Computed values

According to MACE-MPA-0 (machine-learned potential), PaC2 (protactinium dicarbide) (I4/mmm) has a formation energy of -0.38 eV/atom.
According to MACE-MPA-0 (machine-learned potential), low quartz (silica) has a formation energy of -2.97 eV/atom. When SiO2 (P3121) is measured, the formation enthalpy is -911 kJ/mol (α-quartz, 298 K).
According to PBE+D4, AuAsO3 (C2/c) (remark: doubtful: it includes the strain energy of another functional's geometry) has a formation energy of -0.46 eV/atom.
According to r²SCAN, a sheet of HfNbSe4 (P2/m) (1 layer) (remark: doubtful: it includes the strain energy of another functional's geometry) has a formation energy of -1.18 eV/atom.
At the optB88-vdW level, Zr2CN (R-3m) (remark: doubtful: it includes the strain energy of another functional's geometry) shows a formation energy of -1.57 eV/atom.
According to SevenNet-l3i5 (machine-learned potential), an ultrathin sheet of WSeTe (P6_3mc) (layer count 1) (remark: doubtful: it includes the strain energy of another functional's geometry) has a formation energy of -0.31 eV/atom.
At the DFT-LDA level, Cd4STeSe2 (Pm) shows a formation energy of -0.51 eV/atom.
At the AM05 level, Mg4Ni3 (C2/m) (remark: doubtful: it includes the strain energy of another functional's geometry) shows a formation energy of 0.04 eV/atom.
According to DFT-LDA, AlPO4 (aluminum phosphate) (P2_1) (remark: doubtful: it includes the strain energy of another functional's geometry) has a formation energy of -2.98 eV/atom. Experimentally, AlPO4 (phase not stated) has a formation enthalpy of -1733.8 kJ/mol (single crystal, 298 K).
According to DFT-LDA, YAl3N4 (Cmmm) (remark: doubtful: it includes the strain energy of another functional's geometry) has a formation energy of -1.51 eV/atom.
At the PET-MAD-S 1.6 (machine-learned potential) level, Mg2Cd4Te5S (Cm) shows a formation energy of -0.81 eV/atom.
At the GGA-PBE level, Ag2NiSn (P4/nmm) shows a formation energy of 0.01 eV/atom.
At the PET-OMat-S (machine-learned potential) level, WSiC2 (P6_3mc) shows a formation energy of 0.28 eV/atom.
At the MACE-MPA-0 (machine-learned potential) level, CaMg3CdO5 (Imm2) shows a formation energy of -2.45 eV/atom.
According to GGA-PBEsol, ZnGeO3 (zinc metagermanate) (Cm) has a formation energy of -1.48 eV/atom.
According to GGA-PBEsol, an ultrathin sheet of ordered Hf0.5Zr0.5S3 has a formation energy of -1.29 eV/atom.
At the SevenNet-0 (machine-learned potential) level, an ultrathin sheet of ordered Zr0.5Ti0.5SeTe (Pm) (layer count 1) (remark: doubtful: it includes the strain energy of another functional's geometry) shows a formation energy of -1.02 eV/atom.
At the DFT-LDA level, Ag2CuSn (P2_1/m) (remark: doubtful: it includes the strain energy of another functional's geometry) shows a formation energy of 0.04 eV/atom.
According to PET-OMat-S (machine-learned potential), an ultrathin sheet of GeSb2Se2Te2 (R3m) (layer count 1) (remark: doubtful: it includes the strain energy of another functional's geometry) has a formation energy of -0.15 eV/atom.
At the r2SCAN+rVV10 level, an ultrathin sheet of rhombohedral tungsten disulfide (layer count 1) (remark: doubtful: it includes the strain energy of another functional's geometry) shows a formation energy of -0.91 eV/atom.
According to WC, ordered Na0.5Li0.5BaPdH3 (P-3m1) has a formation energy of -0.47 eV/atom.
At the SevenNet-0+D3(BJ) (machine-learned potential) level, BiBr3 (bismuth bromide) (C2/m) shows a formation energy of -1.01 eV/atom. Experimentally, BiBr3 (P21/c) has a formation enthalpy of -276 kJ/mol, or -0.715 eV/atom (298 K).
At the MACE-MPA-0 (machine-learned potential) level, Sn2ZrGeSi4O16 (Fmmm) shows a formation energy of -2.28 eV/atom.
At the RPBE level, InGaAlAs3 (Imm2) (remark: doubtful: it includes the strain energy of another functional's geometry) shows a formation energy of -0.34 eV/atom.